First-principles data

With r²SCAN+rVV10, we obtain for the reaction O-H* + InI3 → O-InI2* + HI (first ligand exchange) on bixbyite-structure In2O3(111) surface hydroxylated with 3.4 bridge-bonded OH per nm² (lateral cell area of 1.78 nm²) an In-O bond length of the newly formed bond in the product of 2.08 Å.